DFT results

Formula & System & Theory & Remark & Result \\
\hline
amorphous Ga-Zn oxide (Ga:Zn = 1:1) & O atom (bonded to 2 Ga and 1 Zn; 3.62 Å from the defect) at an O vacancy holding one H (charge +1; as H on metal; the missing O was bonded to 2 Ga and 1 Zn; nearest metals Zn at 1.9 Å, Ga at 2.1 Å, Ga at 2.2 Å, Ga at 3.2 Å and Zn at 3.2 Å) & HSE06 on r²SCAN geometries & such values missed their lab check; a learned potential made the glass & ¹⁷O quadrupole coupling C_Q (eQV_zz/h) 4.95 MHz \\
substrate-free ZrO$_2$ film 4 cation layers thick, cut parallel to the (001) plane of the tetragonal P42/nmc crystal & Miller indices referred to a 3.6 × 3.6 × 5.2 Å cell, 2 H$_2$O adsorbed per 26 Å² surface cell on each side & HSE06 on r²SCAN+rVV10 geometries & not checked against measurements; the film left that phase as it relaxed, and what it became depends on the search; sensitive to the arrangement of H; the k-mesh can miss a band edge & VBM depth below the mean vacuum level of the two faces 6.65 eV; electron affinity averaged over both surfaces 0.93 eV; theoretical bandgap (counting any surface states) 5.72 eV \\
isolated Y atom on free-standing monolayer octahedral (1T) PtSe$_2$ with one Pt site vacant & - & RPBE on r²SCAN+rVV10 geometries & the same calculation in r2SCAN+rVV10 missed its lab check; the atom pulls one of the sheet's from its place; a much deeper state that heals the lattice may be missing; a lower state that displaces an atom of the sheet isn't counted & binding energy at the most stable site, relative to the free atom (positive = bound) 7.97 eV; most favourable site energy, adatom on the perfect sheet taken as zero -4.43 eV \\
amorphous Si3N4 with 4.3 NH2 and 4.3 NH per nm² & etch step (*N)3Si(NH2) + HF(g) → (*N)2SiF(NH2) + *NH (HF breaking the Si-N back bond, with a neighbouring group of the surface as the proton's relay), at the Si that starts bonded to N at 1.73, N at 1.73, N at 1.79 and N at 1.79 Å, whose 1.79 Å bond breaks, 1.16 nm² cell & RPBE//r²SCAN+rVV10 & not checked against measurements; its edge-sharing tetrahedra may be unusually reactive; one patch of a glass that a learned potential made; one site of one small amorphous model; the surface is metastable, as it has a lower form & reaction energy ΔE$_r$ (product relative to isolated reactants) -1.66 eV \\
bond scission of adsorbed CCH$_2$CHC that gives CCHCHC* and H* on ruthenium (0001) & - & RPBE//rev-vdW-DF2 & - & forward barrier E$_a$,fwd, referenced to the adsorbed reactant 0.48 eV \\
gas-phase reaction SbCl2 → SbCl + Cl & - & PBE0-D3(BJ) & - & bond dissociation enthalpy (BDE) at 298 K 318.6 kJ/mol; reaction entropy at 298 K and 1 bar 106 J/(mol K) \\
the reaction cyclo[CH(SiI2)CHCHCHCH]* → (Cp)* + SiI2* on Si-terminated tetragonal MoSi2(112) & - & rev-vdW-DF2 & this method missed its lab check; the surface itself rearranges & forward barrier E$_a$,fwd, referenced to the adsorbed reactant 1.13 eV \\
ZB InAs & Pt$_{i}$, μ$_i$ = μ$_i$(pure element) for every species & r²SCAN+rVV10 with HSE06 band edges & a lower state may be missing; not checked against measurements & E$_{form}$ (E$_F$ at midgap) 1.39 eV; most stable charge state with the Fermi level at midgap 1 e \\
Ta(NMe2)5 adsorbed on bare Rh(111) & coverage 1.01 per nm², reacted: split into TaC8H24N4 (on Rh) and C2H6N (on Rh), 1 Ta-N bond opened & rev-vdW-DF2 & the same calculation in r2SCAN+rVV10 missed its lab check; other products may be lower & energy change on reactive adsorption of the gas-phase molecule (negative if exothermic) -2.31 eV \\
hydroxylated (-111) face of monoclinic-phase HfO$_2$ bearing 2.3 terminal and 2.3 bridging OH groups per square nanometer & Cl atom (bonded to Hf of the surface) of reacted SiCl2 (split into ClSi (on Hf and O) and Cl (on Hf)), surface coverage 0.76 nm⁻² & HSE06 ΔSCF on r²SCAN+rVV10 geometries & its lab check passed, but had no case like this; other products may be lower & Cl 2p3/2 core-electron binding energy (CEBE) from the adsorbate-free substrate's vacuum level on a scale anchored to one measured line 202.85 eV \\
amorphous In-Ga-Zn oxide (In:Ga:Zn = 3:1:2) & In atom (bonded to 6 O; 3.97 Å from the defect) at an O vacancy holding one H (charge +1; as H on metal; the missing O was bonded to 1 In and 3 Zn; nearest metals Zn at 2.0 Å, In at 2.1 Å, Zn at 2.4 Å, Zn at 2.5 Å and Zn at 3.4 Å) & HSE06 on r²SCAN geometries & such values missed their lab check, which had only other elements; a learned potential made the glass & quadrupole coupling constant C_Q of ¹¹⁵In -180 MHz \\
bare (111)-oriented aluminum surface & surface Al atom (bonded to 9 Al, and to Ga of the adsorbate; 0.1 Å above the adsorbate-free surface's top heavy atom; one of 2 alike) beside reacted GaMe3 (split into C2H6Ga (on Al) and CH3 (on Al)), surface coverage 0.91 nm⁻² & r²SCAN ΔSCF on r²SCAN+rVV10 geometries & its lab check passed, but had no case like this; other products may be lower & Al 2p3/2 BE (vs. E$_F$, one-point calibration to experiment) 72.49 eV; ΔBE(Al 2p3/2) vs. the substrate peak -0.16 eV; initial-state component of the Al 2p3/2 binding energy shift with respect to the substrate line -0.12 eV; final-state contribution to the Al 2p3/2 core-level shift relative to the substrate peak -0.04 eV \\